| formula | symmetry | theory | bulk modulus B [GPa] |
|---|---|---|---|
| CaNa$_2$Se$_2$ | P$\bar{3}$m1 | PET-OMAD-S (machine-learned potential) | 34 |
| Mn$_2$Zr$_2$CGe$_2$ | I4/mmm | DFT (PBEsol) | 178 |
| MnFePd2Ni4 | Pmm2 | PET-OMat-S (machine-learned potential) | 130 |
| UPb$_2$ | Cmmm | PET-OMat-S (machine-learned potential) | 52 |